Computed values

InGaZnO₄ in the amorphous state, O atom (bonded to 1 In, 1 Ga and 2 Zn; 3.82 Å from the defect) at interstitial H (charge -1; as a hydroxyl; nearest metals In at 2.4 Å, Zn at 2.5 Å, Ga at 2.6 Å, Zn at 2.9 Å and In at 3.0 Å)
functional: LAK on r2SCAN geometries
remark: such values missed their lab check; a learned potential made the glass; the structure isn't a minimum in HSE06; it may ionize in a larger cell; metals trap two of the electrons, and in HSE06 such forms are almost never as stable as charge +1
¹⁷O QCC (C_Q): 2.72 MHz

amorphous mixed oxide of indium, gallium and zinc in the atomic proportions 5:1:6, O atom (bonded to 2 In and 2 Zn; 2.82 Å from the defect) at interstitial H (charge -1; as H on metal; nearest metals Zn at 1.7 Å, In at 2.0 Å, In at 2.8 Å, In at 3.0 Å and Zn at 3.1 Å)
functional: HSE06 on r2SCAN geometries
remark: such values missed their lab check; a learned potential made the glass; usually not the lowest form at this charge
¹⁷O QCC (C_Q): 2.65 MHz

amorphous In-Ga-Zn oxide (In:Ga:Zn = 1:2:1), O atom (bonded to 2 Ga and 1 Zn; 3.71 Å from the defect) at interstitial H (charge +1; as a hydroxyl; nearest metals Ga at 2.3 Å, Zn at 2.4 Å, Ga at 2.5 Å, Zn at 2.7 Å and Ga at 2.9 Å)
functional: HSE06 on r2SCAN geometries
remark: such values missed their lab check; a learned potential made the glass
¹⁷O QCC (C_Q): 5.46 MHz

amorphous mixed oxide of indium, gallium and zinc in the atomic proportions 2:1:2, O atom (bonded to 3 In and 1 Zn at 2.04 to 2.33 Å), defect-free, melt-quenched sample 4
functional: r2SCAN with semicore states
remark: such values missed their lab check; a learned potential made the glass
¹⁷O QCC (C_Q): 3.49 MHz

amorphous mixed oxide of indium, gallium and zinc in the atomic proportions 3:1:2, O atom (of a hydroxyl; neighbours Ga at 1.92 Å (which has 5 O), Zn at 1.94 Å (5 O); H at 0.988 Å; 0.99 Å from the defect) at an O vacancy holding two H (charge +2; as one H on metal and a hydroxyl; the missing O was bonded to 2 In and 1 Ga; nearest metals In at 2.1 Å, In at 2.4 Å, Ga at 2.4 Å, Ga at 3.2 Å and Zn at 3.5 Å)
functional: HSE06 on r2SCAN geometries
remark: such values missed their lab check; a learned potential made the glass
¹⁷O QCC (C_Q): -5.02 MHz
EFG tensor asymmetry: 0.40

Ga₂O₃ in the amorphous state, O atom (bonded to 3 Ga at 1.83 to 1.99 Å) (the higher in coupling of 2 such), defect-free, melt-quenched sample 4
functional: r2SCAN with semicore states
remark: such values missed their lab check; a learned potential made the glass
¹⁷O QCC (C_Q): 6.64 MHz

amorphous In-Ga-Zn oxide (In:Ga:Zn = 3:1:1), O atom (bonded to 1 In, 1 Ga and 2 Zn at 1.86 to 2.13 Å), defect-free, quenched sample 4
functional: DFT-r2SCAN
remark: such values missed their lab check; a learned potential made the glass
¹⁷O QCC (C_Q): -1.67 MHz
EFG tensor asymmetry: 0.75

amorphous In-Ga-Zn oxide (In:Ga:Zn = 4:1:1), O atom (bonded to 3 In; 2.63 Å from the defect) at an O vacancy (charge 0; the missing O was bonded to 3 In and 1 Ga; nearest metals Ga at 1.5 Å, In at 1.8 Å, In at 2.3 Å, In at 2.8 Å and In at 3.8 Å)
functional: DFT-r2SCAN
remark: such values missed their lab check; a learned potential made the glass; the sign means little, as η is near 1
¹⁷O QCC (C_Q): 5.01 MHz
EFG tensor asymmetry: 0.99